compound & symmetry & method & holes' onset of fast impact ionisation by G0W0 [eV] & lifetime of electrons 15 eV above the conduction bottom by G0W0 [fs] & theoretical band gap by G0W0, as the ionisation rates use it [eV] \\
\hline
ZnIn2NF5 & Pmn21 & G0W0 from r²SCAN & 12.3 & 2.33 & 2.44 \\